With DFT-PBEsol, we obtain for ZrFe₄Pd (F-43m) (remark: without LO-TO splitting) a highest zone-center phonon frequency of 366 cm-1.